## 4H-SiC in P63mc, P on Si's site next to interstitial O, 4H polytype, charge 0, spin 1/2, on the hexagonal site of Si, about Cs symmetry, nucleus: Si with 4 C at 1.88 to 1.90 Å, 2.71 Å from the atom with the most spin, mean of 2 alike
DD-PBE0 on HSE06 geometries results
remark: this charge is never the stable one
net spin on the atom (in its Voronoi cell): 0.044 electrons

## Si-I, interstitial tungsten atom, charge +1, spin 1/2, about C3v symmetry, nucleus: Si with 4 Si at 2.36 to 2.47 Å and 1 W at 2.73 Å, 2.73 Å from the atom with the most spin, mean of 3 alike
r2SCAN on HSE06 geometries results
remark: sensitive to the k-mesh
net spin on the atom (in its Voronoi cell): 0.065 electrons

## o-HfO₂ in Pca2₁, #29, hafnium-site silicon, charge +1, spin 1/2, about C1 symmetry, nucleus: Hf with 7 O at 2.10 to 2.24 Å, 3.62 Å from the atom with the most spin
HSE06 results
remark: the electron may be partly the host's own
net spin on the atom (in its Voronoi cell): -0.001 electrons
net d spin on the atom (in its PAW sphere): -0.001 electrons

## α-quartz SiO2 in P3221, B on Si's site next to interstitial F, charge -1, spin 1/2, about C1 symmetry, nucleus: Si with 1 F at 1.64 Å and 4 O at 1.64 to 1.85 Å, 1.66 Å from the atom with the most spin
r2SCAN on HSE06 geometries results
net spin on the atom (in its Voronoi cell): -0.012 electrons

## β-Si₃N₄, vacancy-oxygen pair (Vac_Si–Oᵢ), charge +3, spin 1/2, about C1 symmetry, nucleus: Si with 4 N at 1.71 to 1.77 Å, 2.68 Å from the atom with the most spin
r2SCAN on HSE06 geometries results
net spin on the atom (in its Voronoi cell): 0.019 electrons